We ran r²SCAN on a learned potential's paths on Pd migration by the vacancy mechanism in ScMg2Pd5 (space group I4/mmm) (path: the easiest) and found that its migration energy ΔE<sub>m</sub> is 0.86 eV.
When migration of the N<sub>O</sub>–V<sub>O</sub> pair in corundum Al<sub>2</sub>O<sub>3</sub> (q=+1) is calculated with HSE06 hybrid DFT (remark: this method missed its lab check), the activation energy for 3D migration is 2.57 eV.
When H<sub>i</sub> diffusion in tetragonal ZrO<sub>2</sub> (q=-1) is calculated with CCSD(T) embedded in RPA+ (remark: this method missed its lab check), the activation energy for 3D migration is 1.23 eV.
We ran HSE06 hybrid DFT on C<sub>i</sub> diffusion in rhombohedral YOF (q=-2) (remark: At the highest saddle the closed shell isn't the lowest electronic state) and found that its barrier to migration along the (0 0 1) plane is 2.50 eV.
When migration of the Al<sub>Ca</sub>–V<sub>Ca</sub> pair in fluorite-type CaF<sub>2</sub> (q=-1) is calculated with RPA+ on r²SCAN's orbitals (remark: this method missed its lab check), the activation energy for 3D migration is 1.67 eV.
We ran r2SCAN meta-GGA on Ru migration by the interstitial mechanism in GaP (space group F-43m) (zinc-blende, charge 0, unpaired electrons: 2) and found that its migration barrier for 3D diffusion is 0.85 eV.
When migration of the Si<sub>Zn</sub>–V<sub>Zn</sub> pair in zincblende ZnTe (q=0) is calculated with r2SCAN meta-GGA, the migration barrier for 3D diffusion is 1.91 eV and the maximum saddle-point energy of jumps in which the solute moves is 1.91 eV.
We ran HSE06 hybrid DFT on Ar migration by the interstitial mechanism in YF3 (space group Pnma) (orthorhombic, charge 0) (remark: In r2SCAN another form that isn't compact lies up to 0.2 eV below the one that the barrier counts from) and found that its migration energy along [0 1 0] is 0.31 eV.
When H<sub>i</sub> diffusion in rhombohedral LiTaO<sub>3</sub> (q=+1) is calculated with RPA+ on r²SCAN's orbitals (remark: this method missed its lab check), the migration energy along the [1 -1 -1] direction is 0.54 eV.
We ran r2SCAN meta-GGA on Hf<sub>i</sub> diffusion in tetragonal SrTiO<sub>3</sub> (q=+4) and found that its migration barrier for 3D diffusion is 3.03 eV.
When Ag<sub>i</sub> diffusion in bulk 2H-MoS<sub>2</sub> (q=+1) is calculated with RPA+ on r²SCAN's orbitals (remark: this method missed its lab check), the hopping barrier within the (0 0 1) plane is 0.48 eV.
When W<sub>i</sub> diffusion in ordered ferroelectric HfZrO<sub>4</sub> (q=+6) is calculated with HSE06 hybrid DFT (remark: r2SCAN's barrier changed by -1.08 eV from the smaller supercell to the larger, so it may not be converged in the cell's size; In r2SCAN a form with the displaced host atom further from the guest, or the host further rearranged, lies up to 0.8 eV below the lowest compact form; The r2SCAN search in 96 sites also met a path whose top is at only about 2.0 eV), the migration energy along [0 0 1] is 2.83 eV.
When Be<sub>i</sub> diffusion in wurtzite ZnO (q=+2) is calculated with RPA+ on HSE06's orbitals (remark: this method missed its lab check), the hopping barrier within the (0 0 1) plane is 0.73 eV.
We ran r2SCAN meta-GGA on P<sub>i</sub> diffusion in rutile TiO<sub>2</sub> (q=+5) (remark: In r2SCAN a form with the displaced host atom further from the guest, or the host further rearranged, lies up to 0.5 eV below the lowest compact form; this method missed its lab check) and found that its migration energy along the [0 0 1] direction is 0.68 eV.
When Zr migration by the interstitial mechanism in SiC (3C, charge +2) is calculated with HSE06 hybrid DFT (remark: If the spin changes on the way, to 2 unpaired electrons, the barrier in r2SCAN could be as low as 1.84 eV; this method missed its lab check), the activation energy for 3D migration is 1.99 eV.
We ran CCSD(T) embedded in RPA+ on N<sub>i</sub> diffusion in rutile SnO<sub>2</sub> (q=+1, unpaired electrons: 2) (remark: If the spin changes on the way, to 0 unpaired electrons, the barrier in r2SCAN could be as low as 1.06 eV; If the spin changes on the way, to 0 unpaired electrons, the barrier in HSE06 could be as low as 1.03 eV; this method missed its lab check) and found that its migration energy along the [1 -1 0] direction is 1.43 eV.